| crystal | functional | remark | ΔE_sub of H relative to the most stable H state there [eV] | relative energy of interstitial H, referenced to the most stable H state there [eV] |
|---|---|---|---|---|
| H diffusion in bulk Rh | r2SCAN meta-GGA | this method missed its lab check | 1.33 | 0.00 |